W(110) (clean surface), ordered monolayer of the sulfonic acid C6H6O3S (R-SO3H → RSO3* + ½ H2, R = phenyl), molecular coverage 4.04 nm⁻², 2 per periodic cell by r2SCAN+rVV10 on rev-vdW-DF2 geometries (remark: not checked against measurements) => reaction energy per molecule relative to the uncoated surface and gas-phase molecules (negative = favorable) -3.02 eV, substrate workfunction (WF) before SAM deposition 5.02 eV
Mo(110) (clean surface), ordered monolayer of the amine C6H7N (R-NH2 → RNH2*, R = phenyl), molecular coverage 4.09 nm⁻², 2 per periodic cell by BEEF-vdW on rev-vdW-DF2 geometries (remark: not checked against measurements) => reaction energy per molecule relative to the uncoated surface and gas-phase molecules (negative = favorable) -0.49 eV, substrate workfunction (WF) before SAM deposition 4.80 eV
Cu(100) (clean surface), ordered monolayer of the phosphonic acid C10H6F17O3P (R-PO(OH)2 → RPO3* + H2, R = 1H,1H,2H,2H-perfluorodecyl), molecular coverage 2.63 nm⁻², 1 per periodic cell by rev-vdW-DF2 (remark: not checked against measurements) => reaction energy per molecule relative to the uncoated surface and gas-phase molecules (negative = favorable) -1.91 eV, reaction energy per unit area relative to the uncoated surface and gas-phase molecules (negative = favorable) -5.0 eV/nm², substrate workfunction (WF) before SAM deposition 4.81 eV
unfunctionalized Cu2O(111), ordered monolayer of the carboxylic acid C11H5F17O2 (R-COOH → RCOO* + H*, R = 1H,1H,2H,2H-perfluorodecyl, H* on a surface anion), molecular coverage 3.23 nm⁻², 1 per periodic cell by r2SCAN+rVV10 on rev-vdW-DF2 geometries (remark: not checked against measurements; a non-stoichiometric surface may be more stable; includes a rearrangement of the surface) => reaction energy per molecule relative to the uncoated surface and gas-phase molecules (negative = favorable) -2.49 eV
unfunctionalized TiN(100), ordered monolayer of the thiol C18H38S (R-SH → RS* + ½ H2, R = octadecyl), molecular coverage 4.48 nm⁻², 2 per periodic cell by optB88-vdW on rev-vdW-DF2 geometries (remark: not checked against measurements) => reaction energy per molecule relative to the uncoated surface and gas-phase molecules (negative = favorable) -3.40 eV
hydroxylated α-Al2O3(0001) surface with 15.3 bridging OH groups per nm², ordered monolayer of the aminosilane C14H16F17NSi (O-H* + R-SiMe2(NMe2) → O-SiMe2R* + HNMe2, R = 1H,1H,2H,2H-perfluorodecyl), molecular coverage 2.56 nm⁻², 2 per periodic cell by BEEF-vdW on rev-vdW-DF2 geometries (remark: not checked against measurements) => reaction energy per molecule relative to the uncoated surface and gas-phase molecules (negative = favorable) -0.80 eV
bare wurtzite ZnO(10-10), ordered monolayer of the thiol C8H18S (R-SH → RS* + H*, R = octyl, H* on a surface anion), molecular coverage 4.47 nm⁻², 3 per periodic cell by optB88-vdW on rev-vdW-DF2 geometries (remark: not checked against measurements) => reaction energy per molecule relative to the uncoated surface and gas-phase molecules (negative = favorable) -2.66 eV
bare Co(0001), ordered monolayer of the phosphonic acid C4H11O3P (R-PO(OH)2 → RPO3* + H2, R = butyl), 4.76 molecules per nm², 1 per cell by optB88-vdW on rev-vdW-DF2 geometries (remark: not checked against measurements) => reaction energy per molecule relative to the uncoated surface and gas-phase molecules (negative = favorable) -1.99 eV
bare anatase TiO2(101), ordered monolayer of the phosphonic acid C18H39O3P (R-PO(OH)2 → RPO3H* + H*, R = octadecyl, H* on a surface anion), 3.45 molecules per nm², 2 per cell by r2SCAN+rVV10 on rev-vdW-DF2 geometries (remark: not checked against measurements) => reaction energy per molecule relative to the uncoated surface and gas-phase molecules (negative = favorable) -3.81 eV
Ru(0001) (clean surface), ordered monolayer of the thiol C8H18S (R-SH → RS* + ½ H2, R = octyl), molecular coverage 4.54 nm⁻², 2 per periodic cell by r2SCAN+rVV10 on rev-vdW-DF2 geometries (remark: not checked against measurements) => reaction energy per molecule relative to the uncoated surface and gas-phase molecules (negative = favorable) -2.90 eV, substrate workfunction (WF) before SAM deposition 5.16 eV
α-quartz SiO2(0001) surface with a geminal silanol density of 9.7 nm⁻², ordered monolayer of the silanetriol C6H7F9O3Si (O-H* + R-Si(OH)3 → O-Si(OH)2R* + H2O, R = 1H,1H,2H,2H-perfluorohexyl), molecular coverage 3.25 nm⁻², 2 per periodic cell by rev-vdW-DF2 (remark: not checked against measurements; the silanes aren't cross-linked) => reaction energy per molecule relative to the uncoated surface and gas-phase molecules (negative = favorable) -0.75 eV, reaction energy per unit area relative to the uncoated surface and gas-phase molecules (negative = favorable) -2.4 eV/nm²
Si(111), with one H on each top Si atom, ordered monolayer of the alkene C20H40 (Si-H* + R-CH=CH2 → Si-CH2CH2R*, R = octadecyl), 3.13 molecules per nm², 2 per cell by BEEF-vdW on rev-vdW-DF2 geometries (remark: not checked against measurements) => reaction energy per molecule relative to the uncoated surface and gas-phase molecules (negative = favorable) -2.24 eV
unmodified HfO2(001) in the monoclinic phase, ordered monolayer of the carboxylic acid C13H26O2 (R-COOH → RCOO* + H*, R = dodecyl, H* on a surface anion), molecular coverage 2.53 nm⁻², 2 per periodic cell by r2SCAN+rVV10 on rev-vdW-DF2 geometries (remark: not checked against measurements; includes a rearrangement of the surface) => reaction energy per molecule relative to the uncoated surface and gas-phase molecules (negative = favorable) -3.76 eV
unmodified ZrO2(-111) in the monoclinic phase, ordered monolayer of the thiol C4H10S (R-SH → RS* + H*, R = butyl, H* on a surface anion), molecular coverage 4.51 nm⁻², 2 per periodic cell by optB88-vdW on rev-vdW-DF2 geometries (remark: not checked against measurements; protons moved, so the layer isn't quite the equation's product) => reaction energy per molecule relative to the uncoated surface and gas-phase molecules (negative = favorable) -1.50 eV
unmodified WO3(001) in the monoclinic phase, ordered monolayer of the sulfonic acid C6H6O3S (R-SO3H → RSO3* + H*, R = phenyl, H* on a surface anion), molecular coverage 3.69 nm⁻², 2 per periodic cell by rev-vdW-DF2 (remark: not checked against measurements; protons moved, so the layer isn't quite the equation's product) => reaction energy per molecule relative to the uncoated surface and gas-phase molecules (negative = favorable) -1.52 eV, reaction energy per unit area relative to the uncoated surface and gas-phase molecules (negative = favorable) -5.6 eV/nm²